Computed values

Q: What does r2SCAN, with faces that a learned potential relaxed and DFT didn't give for Zr2TlN MAX phase?
A: The 5 nm particle formation energy from slabs optimized with a machine learning potential rather than DFT is -0.852 eV per atom.

Task: estimate the r2SCAN+rVV10 result for NaTaO2 [P6_3/mmc, No. 194].
Answer: E_f -2.51 eV per atom

Task: estimate the r2SCAN+rVV10 result for Y2RuPd [Fm-3m].
Answer: ρ 7.96 g/cc, energy above the lowest-energy combination of other phases 41 meV atom⁻¹, cohesive energy (E_coh) 5.57 eV per atom and DOS at the Fermi level 0.40 per eV per atom

Q: What does r2SCAN give for ThSi2N2 [P-3m1, No. 164]?
A: The average volume per atom is 16.7 Å3/atom.

Q: What does r2SCAN+rVV10 give for L10 TiGa?
A: The total magnetic moment per atom is 0.00 μB per atom.

Q: What does r2SCAN give for Ca2AgSi [Imma, No. 74]?
A: The ρ is 3.57 g/cc, the energy above the lowest-energy combination of other phases is 29 meV atom⁻¹, the cohesive energy (E_coh) is 3.37 eV per atom and the DOS at the Fermi level is 0.58 per eV per atom.

Task: estimate the r2SCAN+rVV10 result for PbTh3Si4O16 [P1, No. 1].
Answer: total magnetic moment per atom 0.00 μB per atom

Q: What does r2SCAN give for InAlS3 [Cc, No. 9]?
A: The average volume per atom is 23.7 Å3/atom.

Task: estimate the r2SCAN+D4 result for the (10-10) surface of germanium(II) iodide [R-3, No. 148].
Answer: surface energy 0.13 J m-2

Q: What does r2SCAN give for ZnBe2S3 [Imm2, No. 44]?
A: The incompressibility is 90 GPa.

Task: estimate the r2SCAN result for RbSc(HPO3)2 [P-3m1, No. 164].
Answer: ρ 2.58 g/cc, energy above the lowest-energy combination of other phases 16 meV atom⁻¹ and cohesive energy (E_coh) 5.09 eV per atom

Q: What does RPBE give for the (0 0 1) surface of Pt2InSn [Pmmn, No. 59]?
A: The RPBE-calculated carbon adsorption energy ΔE_C* is 4.41 eV, the ΔE_CH3* (RPBE) is 0.87 eV and the RPBE ΔΔE_ads (C − CH3) is 3.54 eV.

Q: What does r2SCAN give for niobium oxide phosphate [P4/n, No. 85]?
A: The optical dielectric constant calculated with r2SCAN is 3.81.

Task: estimate the r2SCAN result for H at an interstitial site in Gd3Pd [Pnma, No. 62].
Answer: E_bind (single H interstitial) 0.89 eV, volume change on inserting one H atom 1.4 Å³ and ΔM_tot of the cell on adding one H atom -0.56 Bohr magnetons

Q: What does r2SCAN+rVV10 give for KTlF2 [P2_1/c, No. 14]?
A: The E_f is -2.40 eV per atom.

Q: What does HSE (33% exact exchange) defect energies in mass action give for a solid solution of 12 mol% AlSb in GaSb, Zn-doped at a level of 10^19.8 cm⁻³, after growth at 700 °C with anion share 1 (remark: in holes, at the solubility limit)?
A: The log10 of the doping limit in cm⁻³ is 20.44.

In the lab, AgAlSe2 (I-42d) shows a density of 5.07 g/cm³ (chalcopyrite, X-ray).
Task: estimate the r2SCAN+rVV10 result for chalcopyrite silver aluminium diselenide.
Answer: ρ 5.01 g/cc, energy above the lowest-energy combination of other phases -39 meV atom⁻¹ and cohesive energy (E_coh) 3.79 eV per atom

Task: estimate the r2SCAN result for the (310) surface of Mo3Be [Pm-3n].
Answer: surface energy 3.01 J m-2

Task: estimate the r2SCAN result for rubidium lead trifluoride [R3c, No. 161].
Answer: average volume per atom 20.5 Å3/atom

Task: estimate the PBE result for the (010) surface of BaSc4Ru2Sb [Cmcm].
Answer: surface energy 0.18 J m-2

Q: What does LDA against the same mixture give for LiTh4Sb2Te3 [R-3m, No. 166] (compare: mixture)?
A: The formation energy with respect to competing phases (LDA) is 43 meV atom⁻¹.

Q: What does RPBE give for the (1 1 2) surface of α-NbPd3?
A: The RPBE-calculated carbon adsorption energy ΔE_C* is 2.66 eV, the RPBE-calculated oxygen adsorption energy ΔE_O* is -1.23 eV and the RPBE adsorption energy difference E_ads(C) − E_ads(O) is 3.89 eV.

Task: estimate the r2SCAN+D4 result for MoTeO6 [R-3, No. 148].
Answer: theoretical band gap 2.04 eV

Q: What does optB86b-vdW give for K4In2O3 [C2/m, No. 12]?
A: The total magnetic moment per atom is 0.00 μB per atom.